First-principles data

| crystal | symmetry | case | method | remark | result |
|---|---|---|---|---|---|
| ZrCo$_{6}$P$_{4}$ | P$\bar{6}$m2, No. 187 | +1.2% isotropic strain within the (10$\bar{1}$0) plane | PET-OMat-S (machine-learned potential) | - | strain-induced change in total energy 3.793 meV/atom; mean biaxial stress (tension positive) 4.322 GPa |
| B2 IrAl | Pm$\bar{3}$m, No. 221 | +1.5% isotropic strain within the (111) plane | LDA | - | strain-induced change in total energy 8.618 meV/atom; mean biaxial stress (tension positive) 6.943 GPa |
| wurtzite zinc selenide | P6$_{3}$mc, No. 186 | ε_[11$\bar{2}$0] = -1.5%, uniaxial | PET-MAD-S 1.6 (machine-learned potential) | - | strain-induced change in total energy 1.344 meV/atom; uniaxial stress σ (positive in tension) -1.242 GPa |
| In2SnGeGa2Se6 | Amm2 | +1.5% biaxial strain in the (001) plane | CHGNet 0.3.0 (machine-learned potential) | - | strain-induced change in total energy 2.436 meV/atom; mean biaxial stress (tension positive) 0.902 GPa |
| LaAu$_{2}$Li$_{2}$ | I4/mmm, No. 139 | -0.8% isotropic strain within the (001) plane | CHGNet 0.3.0 (machine-learned potential) | - | strain-induced change in total energy 0.471 meV/atom; mean biaxial stress (tension positive) -0.443 GPa |
| fluorite-type AuIn$_{2}$ | - | +3.6% shear, axes [001] and [110] | HISS | doubtful | strain-induced change in total energy 3.177 meV/atom |
| NiAg$_{5}$In$_{4}$ | C2/m, No. 12 | +2.4% isotropic strain within the (001) plane | r²SCAN | doubtful | strain-induced change in total energy 6.676 meV/atom |
| Cu$_{3}$ZnAl$_{2}$ | Imma, No. 74 | -3.6% biaxial strain in (001), no Poisson relaxation | MACE-MPA-0 (machine-learned potential) | - | strain-induced change in total energy 34.70 meV/atom; mean biaxial stress (tension positive) -13.31 GPa |
| C$_{6}$H$_{8}$N$_{2}$O$_{2}$ | P2$_{1}$/c, No. 14 | -1% isotropic strain within the (010) plane | rVV10 | - | strain-induced change in total energy 0.212 meV/atom; mean biaxial stress (tension positive) -0.402 GPa |
| Co4Ga | I4/m | -3.6% biaxial strain in the (001) plane, other dimensions held | PBEsol | - | strain-induced change in total energy 46.14 meV/atom; mean biaxial stress (tension positive) -20.48 GPa |
| Ti4AgAl5 | P4/mmm | +0.8% uniaxial strain along [001] | EAM (force field) | - | strain-induced change in total energy 0.132 meV/atom; uniaxial stress σ (positive in tension) 0.305 GPa |
| NiAuAgIn$_{2}$ | P3m1, No. 156 | ε_[11$\bar{2}$0] = -1%, uniaxial | PET-OMat-S (machine-learned potential) | - | strain-induced change in total energy 0.144 meV/atom; uniaxial stress σ (positive in tension) -0.228 GPa |
| ordered PbSnS$_{1.5}$Te$_{0.5}$ | Pmm2, No. 25 | ε_[100] = -1.2%, uniaxial | PET-OMat-S (machine-learned potential) | - | strain-induced change in total energy 0.517 meV/atom; uniaxial stress σ (positive in tension) -0.478 GPa |
| CoNi$_{5}$Cu$_{4}$ | P4/mmm, No. 123 | ε_[100] = -0.8%, uniaxial | CHGNet 0.3.0 (machine-learned potential) | - | strain-induced change in total energy 0.334 meV/atom; uniaxial stress σ (positive in tension) -1.262 GPa |
| bismuth sulfide | Pccn, No. 56 | +2.4% biaxial strain in (001), no Poisson relaxation | PBEsol | - | strain-induced change in total energy 6.103 meV/atom; mean biaxial stress (tension positive) 1.405 GPa |
| Fe$_{5}$Co$_{2}$ | C2/m, No. 12 | +3% axial strain along [010] at fixed cross-section | PBEsol | doubtful | strain-induced change in total energy 8.413 meV/atom |
| Au$_{12}$Zn$_{3}$Cu | Im$\bar{3}$m, No. 229 | +2.4% isotropic strain within the (001) plane | r²SCAN | - | strain-induced change in total energy 3.950 meV/atom; mean biaxial stress (tension positive) 1.344 GPa |
| rock salt indium phosphide | - | ε_[110] = +2.4%, uniaxial | r²SCAN+D3(BJ) | doubtful | strain-induced change in total energy 4.156 meV/atom |
| NbCo$_{2}$ | P6$_{3}$/mmc, No. 194 | -1.5% axial strain along [0001] at fixed cross-section | HSE06 | doubtful | strain-induced change in total energy 2.757 meV/atom; uniaxial stress σ (positive in tension) -4.252 GPa |
| Cd$_{3}$In | Pm$\bar{3}$m, No. 221 | +0.8% isotropic strain within the (001) plane | r²SCAN | doubtful | strain-induced change in total energy 0.027 meV/atom |
| TiCo$_{2}$Si$_{6}$ | P$\bar{3}$m1, No. 164 | -2% isotropic strain within the (11$\bar{2}$0) plane | r²SCAN | doubtful | strain-induced change in total energy 10.56 meV/atom |
| Hf3PbO | Cmcm | -2% biaxial strain in the (010) plane | r²SCAN | doubtful | strain-induced change in total energy 8.800 meV/atom |
| Pd$_{7}$In | I4/mmm, No. 139 | ε_[001] = -3%, uniaxial | r²SCAN | doubtful | strain-induced change in total energy 3.056 meV/atom |
| full-Heusler MnFe$_{2}$Si | - | +2% biaxial strain in (001), no Poisson relaxation | CHGNet 0.3.0 (machine-learned potential) | - | strain-induced change in total energy 8.935 meV/atom; mean biaxial stress (tension positive) 7.496 GPa |
| RuIrNi$_{2}$Al$_{4}$ | Pmm2, No. 25 | +1.5% isotropic strain within the (001) plane | PBEsol | - | strain-induced change in total energy 6.475 meV/atom; mean biaxial stress (tension positive) 5.355 GPa |
| Ti2PtAl3 | Cmmm | +3% shear strain between [100] and [010] | EAM (force field) | doubtful: it relaxed to a cell whose proportions differ from the given one's by over 8% | strain-induced change in total energy 1.659 meV/atom; stress in shear 1.071 GPa |
| Te$_{2}$O$_{2}$SeS | Pm, No. 6 | -2% isotropic strain within the (001) plane | SevenNet-l3i5+D3(BJ) (machine-learned potential) | doubtful: it relaxed to a cell whose proportions differ from the given one's by over 8% | strain-induced change in total energy 3.012 meV/atom; mean biaxial stress (tension positive) -1.435 GPa |
| Hg2Cd3Se4Te | Imm2 | -2% biaxial strain in the (100) plane | SOGGA11 | - | strain-induced change in total energy 6.298 meV/atom; mean biaxial stress (tension positive) -1.334 GPa |
| ordered Cd$_{0.875}$Zn$_{0.125}$Se$_{0.125}$Te$_{0.875}$ | R3m, No. 160 | -2% isotropic strain within the (0001) plane | MACE-MPA-0 (machine-learned potential) | - | strain-induced change in total energy 6.003 meV/atom; mean biaxial stress (tension positive) -1.408 GPa |
| h-zirconium ruthenium phosphide | - | -1% isotropic strain within the (11$\bar{2}$0) plane | PET-OMAD-S (machine-learned potential) | - | strain-induced change in total energy 3.454 meV/atom; mean biaxial stress (tension positive) -3.696 GPa |
| TiCu$_{2}$Al | P6$_{3}$/mmc, No. 194 | -1.5% isotropic strain within the (0001) plane | PET-OMat-S (machine-learned potential) | - | strain-induced change in total energy 5.910 meV/atom; mean biaxial stress (tension positive) -4.559 GPa |
| MoPt$_{3}$Cu$_{2}$ | P4/mmm, No. 123 | -1% isotropic strain within the (001) plane | r²SCAN | - | strain-induced change in total energy 2.528 meV/atom; mean biaxial stress (tension positive) -3.087 GPa |